Calculated properties

Hf2CaPbO6 [I-42m]
functional: SCAN
harmonic mean of the directional hole effective masses: 1.363 m_0